Relaxed structures from a DFT study of the aqueous oxidation of the Ge-Ge bond of Ge(OH)2-Ge on an edge of a ten-atom cage cut from germanium and capped with H, as on a (100) face (a cluster model of germanium) by HO2⁻; 3 further explicit waters, multistep oxidation

They can include metastable forms and fragments. Learned potentials proposed many of the starting structures.

The reactants' complex (10 Ge, 23 H and 7 O atoms, charge -1, singlet), relaxed in B3LYP-D4 in a continuum of water:
40
pbc="F F F"
O 1.382 0.876 2.026
Ge 1.155 0.193 0.412
O 2.869 -0.479 0.059
Ge 0.644 1.892 -1.286
Ge -1.644 2.663 -0.923
Ge -3.194 0.78 -1.038
Ge -3.019 -0.257 -3.242
Ge -0.74 -1.051 -3.608
Ge 0.803 0.837 -3.483
Ge -0.173 -2.7 -1.9
Ge -0.387 -1.715 0.324
Ge -2.654 -0.882 0.667
O 3.707 0.35 2.943
O 3.845 -1.016 2.479
O 1.835 -2.313 3.979
O 0.752 3.434 2.226
O -0.101 -0.293 3.829
H 2.755 0.596 2.621
H 2.855 -1.147 -0.645
H 1.642 3.075 -1.175
H -2.025 3.718 -1.991
H -1.765 3.368 0.454
H -4.642 1.294 -0.816
H -4.017 -1.437 -3.353
H -3.41 0.763 -4.341
H -0.637 -1.708 -5.012
H 2.254 0.357 -3.736
H 0.471 1.863 -4.595
H -1.091 -3.94 -2.035
H 1.281 -3.197 -2.108
H -0.014 -2.757 1.409
H -2.78 -0.262 2.083
H -3.671 -2.049 0.602
H 3.585 -0.943 1.514
H 2.538 -1.903 3.43
H 1.1 -1.658 3.951
H 0.99 2.46 2.135
H -0.01 3.549 1.639
H 0.439 0.182 3.115
H -0.926 -0.544 3.386

The products' complex (10 Ge, 23 H and 7 O atoms, charge -1, singlet), relaxed in B3LYP-D4 in a continuum of water:
40
pbc="F F F"
O 2.172 0.154 -2.383
Ge 0.844 0.705 -1.394
O 0.221 2.213 -2.226
Ge 1.383 1.085 0.955
Ge 0.059 2.955 1.779
Ge -2.285 2.297 1.856
Ge -2.497 0.466 3.454
Ge -1.296 -1.496 2.638
Ge 1.051 -0.967 2.232
Ge -2.43 -2.259 0.619
Ge -2.242 -0.547 -1.111
Ge -3.077 1.627 -0.353
O -0.478 -0.528 -1.595
O 1.52 -1.613 -4.276
O 0.664 -3.046 -1.783
O 3.207 -1.973 -1.17
O 4.371 1.537 -1.83
H 1.764 -0.899 -3.616
H -0.417 2.692 -1.674
H 2.891 1.45 0.969
H 0.541 3.358 3.194
H 0.27 4.179 0.855
H -3.142 3.504 2.324
H -3.988 0.107 3.671
H -1.937 0.916 4.826
H -1.354 -2.62 3.708
H 1.746 -2.144 1.504
H 1.769 -0.803 3.595
H -1.864 -3.607 0.116
H -3.93 -2.477 0.934
H -2.954 -0.958 -2.428
H -4.62 1.486 -0.316
H -2.756 2.726 -1.397
H 1.169 -2.312 -3.696
H 1.582 -2.817 -1.521
H 0.191 -2.185 -1.693
H 2.857 -1.141 -1.618
H 3.157 -1.777 -0.222
H 4.3 1.691 -0.876
H 3.537 1.022 -2.052

An intermediate (10 Ge, 23 H and 7 O atoms, charge -1, singlet), relaxed in B3LYP-D4 in a continuum of water:
40
pbc="F F F"
O -2.088 -2.389 0.626
Ge -0.894 -1.1 0.007
O -1.967 -0.96 -1.607
Ge 1.182 -1.991 -0.937
Ge 3.03 -1.326 0.512
Ge 3.074 1.107 0.738
Ge 3.371 2.075 -1.485
Ge 1.478 1.472 -2.906
Ge 1.461 -0.961 -3.133
Ge -0.577 2.329 -1.896
Ge -0.899 1.344 0.317
Ge 1.011 2.019 1.679
O -0.157 -1.115 1.998
O -0.077 -2.461 2.556
O -4.32 0.19 -0.798
O -4.04 -0.882 1.845
O -1.998 0.042 3.558
H -1.662 -2.803 1.4
H -2.151 -1.842 -1.966
H 1.13 -3.537 -1.079
H 2.9 -2.005 1.9
H 4.385 -1.798 -0.076
H 4.276 1.513 1.636
H 3.495 3.617 -1.381
H 4.692 1.569 -2.121
H 1.665 2.114 -4.309
H 0.33 -1.412 -4.092
H 2.794 -1.411 -3.785
H -1.788 2.055 -2.82
H -0.454 3.872 -1.781
H -2.212 1.873 0.947
H 1.137 3.567 1.671
H 0.845 1.607 3.161
H 0.795 -2.77 2.248
H -3.486 -0.216 -1.148
H -4.303 -0.054 0.151
H -3.445 -0.436 2.488
H -3.423 -1.511 1.395
H -1.825 0.993 3.495
H -1.287 -0.377 2.992
